DFT results

Crystal & Case & Method & Remark & Result \\
\hline
bare Ru(0001) surface & surface Ru atom (bonded to H and 9 Ru; level with the adsorbate-free surface's top heavy atom) beside intact adsorbed SiHMe3, 0.99 nm⁻² coverage & RPBE ΔSCF on r2SCAN+rVV10 geometries & its lab check passed, but had no case like this; at best metastable, as a reacted form is lower & Ru 3d5/2 binding energy (referenced to the Fermi level, calibrated to one measured line) 279.68 eV; ruthenium 3d5/2 core-electron binding energy shift (ΔCEBE) from the same level in the substrate -0.31 eV \\
bare RuAl(110) & surface Ru atom (bonded to 6 Al and 4 Ru, and to 3 C of the adsorbate; 0.1 Å above the adsorbate-free surface's top heavy atom) beside reacted hexafluorobutadiene (split into 3 × F (on Al and Ru) and C4F3 (on Al and Ru)), coverage 1.00 per nm² & RPBE ΔSCF on r2SCAN+rVV10 geometries & its lab check passed, but had no case like this; its calibration, in a metal, may not carry over; other products may be lower & Ru 3d5/2 binding energy (referenced to the Fermi level, calibrated to one measured line) 279.53 eV \\